Q: What does r2SCAN+rVV10 give for rearranged bare monoclinic ZrO₂(001) after replacement of 5.6 O/nm² with 2 Cl each (simulation cell with a 1.07 nm² cross-section parallel to the surface) (remark: a rebuilt layer, which a real surface needn't reach; from a provisional projection)?
A: The average Cl–Zr ICOHP of added Cl bonded to 2 Zr is -3.14 eV and the average Cl–Zr ICOBI of added Cl atoms coordinated to 2 Zr is 0.51.